Computed values

[MS1] Co₂IrCu₃Al₃ (Fmm2, orthorhombic) (remark: doubtful: it includes the strain energy of another functional's geometry): mixing energy relative to CoCuAl and IrCuAl in the I4mm structure = -6.693 meV per atom